Relaxed structures from a DFT study of interstitial Zn near the interface of amorphous HfO2 on amorphous InGaZn4O7

They can include metastable forms and reference structures, such as a clean host or a free molecule. Learned potentials proposed many of the starting structures, and made any amorphous part.

A periodic cell (Ga11Hf40In11O157Zn45, charge +2), relaxed in r2SCAN:
264
Lattice="11 0 0 0 11 0 0 0 26.5684" pbc="T T T"
O 4.298 8.713 0.013
O 10.951 7.032 0.499
O 2.957 6.453 0.639
In 1.65 2.384 0.893
O 6.623 8.874 1.023
O 9.735 9.471 0.966
Zn 7.309 7.054 1.131
Zn 5.309 1.944 1.377
O 6.208 5.435 1.362
Zn 2.889 8.312 1.442
O 5.347 0.052 1.465
O 1.288 4.368 1.453
O 1.943 9.95 1.458
O 8.748 1.212 1.659
In 7.849 10.394 1.652
Zn 4.471 6.025 1.919
Zn 0.182 10.374 2.027
Zn 10.13 7.717 2.116
Zn 3.444 10.985 2.094
O 0.29 1.432 2.288
O 3.029 1.905 2.424
Zn 7.123 4.289 2.666
Zn 5.534 9.103 2.702
Ga 9.631 2.301 2.803
O 9.072 4.03 2.75
O 8.425 7.183 2.769
O 5.754 2.989 2.853
O 4.233 7.757 2.855
Zn 1.518 5.136 3.171
O 3.531 5.396 3.564
O 0.18 6.542 3.589
O 7.061 10.046 3.661
Zn 1.395 1.8 3.812
In 3.941 3.311 3.833
O 10.544 9.373 3.764
O 4.103 10.495 3.944
In 9.084 5.721 4.15
Zn 5.785 0.35 4.445
O 1.867 3.546 4.448
O 9.95 1.858 4.604
O 7.157 4.866 4.623
Ga 3.657 6.998 4.636
O 2.281 8.361 4.57
Ga 0.483 8.009 4.686
Zn 8.117 8.879 4.782
Zn 10.236 10.986 4.831
O 1.435 0.317 5.14
O 5.03 2.068 5.173
Ga 2.861 10.014 5.176
Zn 6.474 3.335 5.496
O 5.148 7.414 5.639
O 8.321 7.231 5.669
Zn 1.122 4.719 5.909
O 10.123 5 5.861
Zn 9.622 3.105 6.122
Zn 6.567 6.123 6.098
O 8.923 10.307 6.102
O 2.493 6.113 6.205
O 6.076 10.838 6.398
O 0.14 7.952 6.486
Ga 1.251 1.397 6.681
O 7.831 2.412 6.751
Zn 5.409 8.969 6.77
Zn 4.743 1.268 6.885
O 0.55 3.055 6.913
O 5.388 4.51 6.859
O 3.387 9.508 6.895
Ga 7.759 0.497 6.959
In 9.511 6.609 7.333
Zn 10.373 9.562 7.425
O 2.898 1.14 7.457
Zn 3.759 5.299 7.509
Zn 2.038 7.686 7.516
O 0.035 0.411 7.655
O 7.66 5.547 7.947
In 6.614 3.677 8.426
O 6.391 8.347 8.351
Ga 2.7 10.475 8.486
O 5.278 2.037 8.568
Zn 0.677 3.911 8.727
O 10.729 5.593 8.717
O 9.458 8.396 8.736
O 1.385 9.171 8.711
O 7.744 0.279 8.762
O 3.493 6.943 8.823
O 2.644 4.175 8.875
Zn 3.332 2.381 9.236
Ga 0.233 0.954 9.431
Zn 4.675 8.371 9.468
In 6.773 6.476 9.602
O 4.208 10.259 9.612
Zn 5.761 0.563 9.698
O 2.033 0.783 9.837
O 10.696 2.632 9.808
In 7.763 9.359 9.792
O 5.356 4.925 10
In 10.99 8.97 10.344
Zn 8.286 1.386 10.425
O 7.385 3.152 10.409
In 3.294 5.548 10.444
O 10.111 10.894 10.369
Ga 10.319 5.939 10.455
O 8.465 6.144 10.86
O 6.085 8.013 10.857
O 4.086 2.104 11.049
O 0.615 7.116 11.014
O 6.949 10.987 11.112
Zn 5.582 3.386 11.352
In 3.311 0.003 11.545
O 8.98 8.87 11.491
Zn 8.44 4.298 11.635
O 10.437 4.577 11.716
Zn 10.783 2.651 11.772
O 1.573 9.79 11.891
O 2.296 4.61 12.061
O 3.731 6.91 12.08
Zn 2.087 7.962 12.171
Zn 9.402 10.65 12.237
O 9.094 1.627 12.284
Zn 2.748 2.689 12.398
Zn 8.302 7.403 12.536
Ga 5.18 7.974 12.568
O 4.709 9.759 12.568
O 1.023 1.828 12.97
Zn 6.369 10.796 12.95
O 5.139 4.028 13.15
Zn 0.569 5.457 13.074
O 6.552 7.045 13.412
O 3.702 0.951 13.464
O 8.175 4.122 13.552
Zn 3.489 5.138 13.597
Zn 1.018 10.89 13.693
O 6.532 1.631 13.773
Ga 8.262 2.288 13.849
O 1.375 7.135 13.755
O 9.547 6.672 13.861
O 10.194 9.994 13.869
Zn 6.471 5.105 13.96
Zn 10.727 8.141 14.314
O 7.143 9.602 14.287
O 2.951 3.228 14.391
O 10.924 4.276 14.627
Zn 4.066 10.277 14.603
Hf 4.8 2.247 14.673
O 4.507 8.234 14.711
O 2.159 9.748 14.86
Hf 1.136 2.71 14.982
O 9.285 1.53 15.176
Hf 9.259 5.264 15.312
O 3.095 5.777 15.409
Hf 2.56 7.732 15.392
Hf 8.726 10.336 15.372
Hf 6.495 7.856 15.523
O 0.96 0.886 15.628
O 7.24 5.904 15.601
O 4.751 0.704 16.019
O 5.099 3.788 16.024
O 0.628 7.938 16.134
O 8.453 8.346 16.097
O 8.171 3.77 16.218
O 7.523 0.455 16.57
O 10.237 9.997 16.612
O 1.832 3.319 16.812
Hf 1.291 10.28 16.856
O 5.343 6.567 17.002
O 5.856 9.102 17.029
Hf 3.371 4.658 17.09
O 9.777 6.016 17.102
Hf 8.711 2.08 17.204
O 2.874 8.783 17.163
Hf 6.568 4.717 17.347
Hf 10.084 8.02 17.444
Hf 5.811 0.068 17.67
O 1.925 0.669 18.121
O 10.23 3.507 18.053
Hf 4.432 7.936 18.167
O 10.116 1.024 18.292
O 7.21 2.858 18.315
O 2.928 6.232 18.304
Hf 0.887 2.29 18.499
O 4.852 4.272 18.485
O 0.325 9.368 18.628
O 7.653 5.853 18.738
O 8.725 8.658 18.886
O 7.422 0.266 19.042
O 4.653 9.895 18.971
O 5.052 1.5 19.231
O 2.269 3.793 19.231
Hf 9.553 5.11 19.151
O 0.21 6.793 19.263
Hf 9.303 10.606 19.554
O 5.554 7.38 19.812
Hf 1.79 5.68 20.043
Hf 4.134 3.23 20.061
Hf 7.611 7.596 20.18
Hf 7.152 1.996 20.303
O 8.595 3.645 20.363
Hf 1.021 8.796 20.367
O 0.591 1.997 20.511
O 2.679 7.566 20.624
Hf 4.314 10.978 20.58
O 10.904 4.659 20.729
O 8.928 1.136 20.834
O 2.362 10.286 20.75
O 8.947 6.378 20.912
O 10.825 10.372 21.037
O 5.845 3.455 21.09
O 3.287 1.682 21.202
O 3.519 5.013 21.192
O 8.318 9.476 21.248
O 6.111 0.525 21.477
Hf 9.971 2.754 21.523
Hf 4.625 7.347 21.65
O 4.747 9.394 21.828
Hf 1.522 0.775 21.887
O 10.918 7.978 22.002
O 6.713 7.846 22.088
O 1.344 5.926 22.305
Hf 10.165 5.905 22.437
Hf 6.684 9.896 22.53
O 7.754 2.548 22.658
O 5.568 5.896 22.772
O 1.647 3.185 22.925
Hf 6.425 4.101 22.942
Hf 9.908 9.903 22.872
O 10.758 1.196 22.97
Hf 2.851 4.646 23.099
O 10.195 3.938 23.198
O 1.248 9.778 23.176
O 8.175 5.509 23.431
O 3.508 7.461 23.375
Hf 1.478 7.717 23.443
O 8.222 10.926 23.427
O 4.524 3.475 23.607
O 2.328 0.93 23.848
O 8.822 8.307 23.777
Hf 7.069 7.122 24.117
O 10.888 6.778 24.408
O 6.093 8.988 24.416
O 5.606 0.785 24.466
Hf 7.585 1.503 24.483
Hf 0.393 2.571 24.49
O 2.388 5.72 24.794
Hf 3.908 1.934 24.861
Zn 8.968 4.22 24.88
O 7.051 3.571 24.954
O 10.497 9.938 24.966
O 9.387 2.056 25.158
Hf 1.689 10.47 25.16
O 5.57 6.248 25.348
O 1.96 8.441 25.314
Hf 3.825 7.2 25.439
O 2.198 3.038 25.545
Hf 9.837 8.107 25.645
O 10.767 4.195 25.697
O 3.537 0.163 25.942
O 8.164 7.055 25.93
Hf 5.545 10.221 26.034
O 7.49 0.119 26.135
O 0.64 1.011 26.094
Zn 5.848 4.483 26.224
Zn 9.666 0.533 26.389
O 4.748 2.892 26.44
Hf 1.069 5.534 26.389

A periodic cell (Ga11Hf40In11O157Zn45, charge +2), relaxed in HSE06:
264
Lattice="11 0 0 0 11 0 0 0 26.5684" pbc="T T T"
O 4.399 8.625 0.054
O 10.942 7.085 0.516
O 2.942 6.456 0.665
In 1.396 2.409 0.893
O 9.725 9.667 0.895
O 6.746 8.938 0.963
Zn 7.324 7.079 1.105
O 6.177 5.515 1.313
Zn 2.939 8.346 1.447
O 1.976 9.976 1.402
O 5.274 0.004 1.481
Zn 5.91 1.852 1.463
O 1.239 4.409 1.461
In 7.913 10.467 1.698
Zn 4.434 5.983 1.978
Zn 0.231 10.396 1.979
Zn 3.417 0.111 2.109
O 10.849 1.457 2.137
Zn 10.135 7.724 2.151
O 7.809 1.432 2.304
O 2.625 1.857 2.497
O 5.402 3.253 2.644
Zn 5.532 9.133 2.576
Zn 6.935 4.382 2.729
O 8.91 4.099 2.754
O 8.419 7.214 2.761
Ga 9.289 2.335 2.855
O 4.257 7.774 2.866
Zn 1.46 5.182 3.181
O 3.438 5.428 3.61
O 0.12 6.563 3.618
O 10.561 9.389 3.693
O 7.014 9.971 3.654
Zn 0.993 1.895 3.781
In 3.722 3.236 3.755
O 4.022 10.566 3.962
In 9.007 5.746 4.16
Zn 5.758 0.305 4.421
O 1.717 3.576 4.438
O 9.959 1.895 4.585
Ga 3.636 7.041 4.62
O 2.249 8.383 4.573
O 7.078 4.908 4.653
Ga 0.454 8.033 4.687
Zn 8.021 8.865 4.819
Zn 10.196 10.973 4.821
O 1.325 0.347 5.124
O 4.994 2.1 5.067
Ga 2.781 10.065 5.163
Zn 6.363 3.385 5.517
O 8.265 7.231 5.696
O 5.079 7.422 5.692
Zn 1.051 4.746 5.922
O 10.047 5.019 5.864
Zn 9.575 3.121 6.148
Zn 6.506 6.146 6.143
O 8.873 10.34 6.08
O 2.407 6.133 6.262
O 6.029 10.869 6.387
O 0.065 7.992 6.469
Ga 1.205 1.412 6.671
O 7.78 2.43 6.734
Zn 4.691 1.334 6.809
Zn 5.337 9.001 6.794
Ga 7.705 0.525 6.948
O 0.496 3.064 6.93
O 5.343 4.522 6.911
O 3.325 9.546 6.879
In 9.471 6.617 7.338
O 2.86 1.159 7.421
Zn 10.305 9.585 7.416
Zn 3.7 5.325 7.523
Zn 2.004 7.697 7.53
O 0.018 0.411 7.665
O 7.622 5.56 7.981
O 6.351 8.367 8.369
O 5.251 2.042 8.529
In 6.57 3.694 8.45
Ga 2.673 10.491 8.473
O 7.724 0.277 8.745
Zn 0.65 3.927 8.743
O 10.686 5.61 8.725
O 9.42 8.408 8.732
O 1.373 9.173 8.724
O 2.618 4.182 8.914
O 3.474 6.945 8.86
Zn 3.318 2.384 9.228
Ga 0.228 0.957 9.429
Zn 4.649 8.373 9.501
Zn 5.743 0.55 9.636
In 6.753 6.484 9.627
O 4.181 10.265 9.605
O 2.027 0.791 9.818
O 10.693 2.627 9.82
In 7.733 9.366 9.791
O 5.351 4.931 10.031
In 10.961 8.976 10.315
Zn 8.259 1.386 10.426
O 7.365 3.154 10.408
O 10.115 10.893 10.367
In 3.302 5.546 10.464
Ga 10.291 5.956 10.463
O 8.444 6.142 10.874
O 6.084 8.016 10.869
O 4.069 2.102 11.046
O 0.559 7.151 11.031
O 6.921 10.996 11.084
Zn 5.565 3.373 11.367
In 3.319 0.008 11.54
O 8.954 8.88 11.476
Zn 8.44 4.294 11.634
O 10.436 4.587 11.709
Zn 10.774 2.653 11.779
O 1.585 9.823 11.902
O 3.716 6.955 12.043
O 2.314 4.627 12.09
Zn 2.062 7.979 12.164
Zn 9.415 10.645 12.227
O 9.085 1.625 12.28
Zn 2.751 2.695 12.412
Zn 8.299 7.411 12.542
Ga 5.168 7.977 12.576
O 4.705 9.764 12.576
Zn 6.365 10.802 12.931
O 1.024 1.854 12.984
Zn 0.568 5.459 13.078
O 5.145 4.027 13.17
O 6.54 7.045 13.417
O 3.716 0.961 13.459
O 8.186 4.119 13.558
Zn 3.489 5.112 13.641
Zn 1.03 10.895 13.697
O 6.538 1.63 13.773
Ga 8.263 2.288 13.844
O 1.385 7.141 13.761
O 9.545 6.678 13.877
O 10.196 9.998 13.865
Zn 6.492 5.102 13.967
Zn 10.736 8.144 14.31
O 7.155 9.605 14.275
O 2.961 3.218 14.416
O 10.934 4.284 14.642
Zn 4.067 10.281 14.605
Hf 4.811 2.244 14.679
O 4.505 8.221 14.71
O 2.171 9.753 14.885
Hf 1.141 2.713 14.994
O 9.28 1.536 15.172
Hf 9.275 5.274 15.335
O 3.094 5.778 15.446
Hf 2.563 7.733 15.398
Hf 8.726 10.349 15.36
Hf 6.501 7.855 15.51
O 0.956 0.887 15.622
O 7.263 5.907 15.609
O 4.77 0.701 16.019
O 5.114 3.786 16.036
O 0.629 7.965 16.137
O 8.458 8.359 16.092
O 8.196 3.782 16.241
O 7.533 0.466 16.564
O 10.227 10.015 16.609
O 1.841 3.319 16.824
Hf 1.289 10.278 16.852
O 5.375 6.558 17.007
O 5.862 9.1 17.003
Hf 3.392 4.643 17.116
O 9.807 6.031 17.132
Hf 8.734 2.079 17.207
O 2.882 8.758 17.18
Hf 6.587 4.712 17.358
Hf 10.067 8.046 17.423
Hf 5.838 0.061 17.664
O 1.936 0.67 18.099
O 10.256 3.502 18.058
Hf 4.464 7.926 18.16
O 10.139 1.032 18.298
O 7.243 2.848 18.324
O 2.98 6.215 18.338
Hf 0.914 2.285 18.507
O 4.882 4.243 18.494
O 0.303 9.379 18.618
O 7.675 5.83 18.762
O 8.739 8.644 18.905
O 7.471 0.251 19.024
O 4.712 9.868 18.97
O 5.091 1.468 19.229
O 2.316 3.77 19.234
Hf 9.558 5.077 19.175
O 0.319 6.834 19.352
Hf 9.348 10.591 19.54
O 5.601 7.39 19.813
Hf 4.177 3.198 20.073
Hf 1.855 5.651 20.079
Hf 7.647 7.593 20.212
Hf 7.194 1.958 20.297
Hf 1.042 8.726 20.33
O 8.637 3.611 20.377
O 0.64 1.968 20.523
Hf 4.353 10.94 20.574
O 10.938 4.637 20.728
O 2.727 7.546 20.668
O 2.4 10.242 20.663
O 8.973 1.097 20.838
O 9 6.368 20.906
O 10.872 10.316 21.023
O 5.888 3.393 21.103
O 3.324 1.63 21.191
O 3.588 4.988 21.181
O 8.362 9.474 21.286
O 6.157 0.482 21.45
Hf 10.016 2.701 21.537
Hf 4.676 7.353 21.642
Hf 1.577 0.686 21.856
O 4.742 9.393 21.893
O 10.962 7.949 22.031
O 6.73 7.892 22.103
O 1.401 5.896 22.315
Hf 10.23 5.856 22.421
Hf 6.676 9.934 22.618
O 7.819 2.499 22.663
O 5.685 5.863 22.681
Hf 9.905 9.829 22.801
O 10.842 1.168 22.945
Hf 6.523 4.07 22.933
O 1.794 3.254 23.005
Hf 3.006 4.697 23.129
O 1.425 9.735 23.122
O 10.288 3.887 23.197
O 8.263 5.469 23.399
O 3.56 7.256 23.371
Hf 1.55 7.689 23.42
O 8.29 10.873 23.505
O 4.636 3.465 23.661
O 8.862 8.221 23.743
O 2.353 0.953 23.827
Hf 7.097 7.054 24.073
O 5.728 0.634 24.342
O 10.968 6.718 24.438
Hf 7.634 1.509 24.519
Hf 0.568 2.496 24.456
O 6.147 8.91 24.458
Hf 4.029 1.893 24.905
O 7.197 3.573 24.941
Zn 9.114 4.135 24.866
O 2.455 5.628 24.873
O 10.601 9.79 24.862
Hf 1.83 10.427 25.107
O 9.492 1.96 25.155
O 5.59 6.136 25.266
O 2.084 8.385 25.27
Hf 3.875 7.129 25.474
Hf 9.848 8.016 25.582
O 2.359 2.875 25.665
O 10.924 4.089 25.71
O 3.668 0.027 25.799
O 8.183 6.989 25.899
Zn 9.783 0.223 26.032
O 0.723 0.901 26.036
Hf 5.619 10.162 26.053
O 7.532 0.232 26.234
Zn 5.923 4.407 26.244
O 5.138 2.611 26.396
Hf 1.088 5.576 26.403

A periodic cell (Ga11Hf40In11O157Zn45, charge +1, net moment 1 μB), relaxed in HSE06:
264
Lattice="11 0 0 0 11 0 0 0 26.5684" pbc="T T T"
O 4.397 8.622 0.047
O 10.936 7.084 0.511
O 2.941 6.452 0.658
In 1.4 2.407 0.895
O 9.726 9.666 0.86
O 6.743 8.939 0.96
Zn 7.323 7.079 1.108
O 6.176 5.514 1.3
O 1.974 9.975 1.357
O 5.263 0 1.469
Zn 5.91 1.843 1.464
O 1.24 4.409 1.454
Zn 2.944 8.345 1.457
In 7.922 10.457 1.7
Zn 4.435 5.97 1.984
Zn 0.233 10.391 1.975
Zn 3.41 0.104 2.113
O 10.846 1.453 2.116
Zn 10.145 7.716 2.164
O 7.806 1.43 2.282
O 2.623 1.848 2.494
O 5.38 3.261 2.609
Zn 5.53 9.132 2.591
O 8.903 4.097 2.734
Zn 6.927 4.372 2.723
O 8.419 7.208 2.749
Ga 9.286 2.333 2.844
O 4.257 7.765 2.857
Zn 1.457 5.172 3.184
O 3.437 5.419 3.604
O 0.119 6.556 3.612
O 7.017 9.969 3.649
O 10.565 9.376 3.666
Zn 0.985 1.886 3.78
In 3.722 3.229 3.763
O 4.029 10.551 3.954
In 9.003 5.737 4.156
Zn 5.764 0.306 4.424
O 1.708 3.571 4.429
O 9.955 1.89 4.571
O 7.071 4.904 4.638
Ga 3.628 7.024 4.63
O 2.251 8.377 4.552
Ga 0.457 8.027 4.683
Zn 8.018 8.861 4.824
Zn 10.194 10.964 4.808
O 1.323 0.335 5.117
O 5.005 2.096 5.059
Ga 2.784 10.055 5.16
Zn 6.376 3.381 5.524
O 8.268 7.222 5.69
O 5.088 7.421 5.675
Zn 1.055 4.741 5.917
O 10.051 5.014 5.859
Zn 9.583 3.113 6.146
Zn 6.508 6.14 6.14
O 8.878 10.329 6.076
O 2.422 6.132 6.247
O 6.031 10.864 6.389
O 0.077 7.986 6.468
Ga 1.209 1.403 6.666
O 7.787 2.426 6.739
Zn 4.697 1.339 6.808
Zn 5.342 8.995 6.783
Ga 7.711 0.52 6.942
O 0.501 3.058 6.929
O 5.351 4.519 6.913
O 3.321 9.525 6.878
In 9.478 6.607 7.335
O 2.865 1.145 7.418
Zn 10.308 9.58 7.406
Zn 3.7 5.31 7.521
Zn 2.012 7.698 7.524
O 0.024 0.404 7.667
O 7.636 5.552 7.98
In 6.591 3.678 8.444
O 6.358 8.36 8.363
O 5.25 2.038 8.537
Ga 2.678 10.486 8.472
O 7.729 0.271 8.743
Zn 0.651 3.922 8.738
O 10.697 5.61 8.734
O 9.431 8.407 8.735
O 1.383 9.166 8.736
O 2.619 4.175 8.914
O 3.469 6.938 8.864
Zn 3.324 2.378 9.229
Ga 0.233 0.955 9.429
Zn 4.652 8.369 9.476
Zn 5.758 0.531 9.617
In 6.751 6.471 9.619
O 4.186 10.261 9.608
O 2.033 0.788 9.822
O 10.694 2.624 9.825
In 7.738 9.356 9.784
O 5.348 4.926 10.045
In 10.961 8.969 10.308
Zn 8.263 1.384 10.424
O 7.368 3.149 10.424
O 10.125 10.893 10.378
In 3.302 5.539 10.462
Ga 10.292 5.951 10.467
O 8.443 6.143 10.882
O 6.071 8.007 10.863
O 4.059 2.106 11.062
O 0.553 7.15 11.054
O 6.927 10.992 11.086
Zn 5.563 3.37 11.365
In 3.328 0.01 11.537
O 8.951 8.879 11.482
Zn 8.436 4.293 11.638
O 10.431 4.585 11.722
Zn 10.772 2.65 11.778
O 1.598 9.824 11.922
O 2.299 4.629 12.095
O 3.716 6.923 12.093
Zn 2.066 7.975 12.167
Zn 9.41 10.642 12.226
O 9.086 1.623 12.29
Zn 2.743 2.702 12.413
Zn 8.296 7.406 12.537
Ga 5.172 7.973 12.554
O 4.704 9.757 12.588
Zn 6.366 10.801 12.927
O 1.02 1.857 12.997
Zn 0.578 5.461 13.074
O 5.147 4.025 13.18
O 6.534 7.054 13.426
O 3.717 0.958 13.474
O 8.188 4.124 13.572
Zn 3.498 5.141 13.622
Zn 1.035 10.895 13.691
O 6.538 1.628 13.782
Ga 8.261 2.291 13.844
O 1.379 7.15 13.773
O 9.534 6.687 13.889
O 10.194 10.006 13.874
Zn 6.491 5.108 13.968
Zn 10.732 8.151 14.307
O 7.146 9.612 14.288
O 2.962 3.228 14.42
Zn 4.068 10.283 14.611
Hf 4.808 2.25 14.677
O 10.937 4.294 14.653
O 4.498 8.235 14.748
O 2.166 9.765 14.902
Hf 1.143 2.72 14.995
O 9.274 1.545 15.181
Hf 9.273 5.277 15.335
O 3.095 5.787 15.444
Hf 2.559 7.741 15.406
Hf 8.722 10.357 15.361
Hf 6.495 7.862 15.513
O 0.948 0.901 15.638
O 7.258 5.913 15.615
O 4.77 0.712 16.031
O 5.115 3.791 16.043
O 0.622 7.979 16.144
O 8.454 8.367 16.098
O 8.194 3.791 16.254
O 7.53 0.473 16.57
O 10.217 10.026 16.619
O 1.845 3.326 16.829
Hf 1.28 10.286 16.856
O 5.371 6.559 17.016
O 5.864 9.103 17.016
Hf 3.396 4.65 17.106
O 9.802 6.038 17.136
Hf 8.732 2.084 17.211
O 2.871 8.76 17.197
Hf 6.585 4.719 17.362
Hf 10.058 8.054 17.423
Hf 5.835 0.067 17.667
O 1.935 0.672 18.107
O 10.256 3.509 18.063
Hf 4.46 7.932 18.164
O 10.138 1.04 18.304
O 7.241 2.853 18.331
O 2.976 6.214 18.338
Hf 0.916 2.29 18.507
O 4.879 4.249 18.498
O 0.291 9.386 18.626
O 7.672 5.835 18.768
O 8.732 8.65 18.908
O 7.471 0.257 19.028
O 4.708 9.873 18.973
O 5.087 1.473 19.23
O 2.311 3.769 19.244
Hf 9.556 5.085 19.177
O 0.319 6.839 19.355
Hf 9.348 10.595 19.543
O 5.6 7.399 19.816
Hf 4.175 3.203 20.073
Hf 1.855 5.654 20.078
Hf 7.645 7.604 20.22
Hf 7.194 1.962 20.302
Hf 1.04 8.728 20.332
O 8.636 3.618 20.381
O 0.64 1.971 20.523
Hf 4.35 10.945 20.575
O 10.936 4.642 20.727
O 2.729 7.551 20.662
O 2.397 10.246 20.658
O 8.974 1.103 20.839
O 9 6.378 20.908
O 10.872 10.32 21.028
O 5.887 3.398 21.103
O 3.322 1.633 21.194
O 3.588 4.994 21.179
O 8.36 9.481 21.287
O 6.155 0.486 21.446
Hf 10.018 2.706 21.537
Hf 4.675 7.361 21.644
Hf 1.574 0.685 21.856
O 4.733 9.402 21.9
O 10.96 7.954 22.03
O 6.725 7.907 22.107
O 1.401 5.901 22.312
Hf 10.228 5.861 22.424
Hf 6.665 9.949 22.634
O 7.812 2.5 22.661
O 5.69 5.868 22.667
Hf 9.898 9.831 22.802
O 10.842 1.175 22.943
Hf 6.527 4.076 22.932
O 1.797 3.26 23.005
Hf 3.009 4.703 23.128
O 1.441 9.733 23.119
O 10.288 3.892 23.194
O 8.264 5.475 23.394
O 3.557 7.249 23.369
Hf 1.546 7.691 23.423
O 8.29 10.882 23.505
O 4.639 3.47 23.655
O 8.857 8.23 23.745
O 2.348 0.955 23.823
Hf 7.096 7.059 24.074
O 5.732 0.617 24.311
O 10.96 6.725 24.432
Hf 7.627 1.512 24.53
Hf 0.574 2.494 24.455
O 6.144 8.907 24.46
O 10.607 9.791 24.849
Hf 4.031 1.889 24.892
O 7.206 3.581 24.937
Zn 9.121 4.135 24.867
O 2.448 5.628 24.868
Hf 1.835 10.424 25.112
O 9.491 1.961 25.151
O 5.586 6.128 25.251
O 2.082 8.38 25.269
Hf 3.873 7.124 25.477
Hf 9.843 8.027 25.591
O 2.372 2.869 25.663
O 10.931 4.088 25.703
O 3.675 0.025 25.781
O 8.18 6.993 25.894
Zn 9.791 0.229 26.033
O 0.727 0.905 26.021
Hf 5.618 10.16 26.059
O 7.523 0.232 26.227
Zn 5.928 4.4 26.247
O 5.165 2.588 26.367
Hf 1.089 5.579 26.407
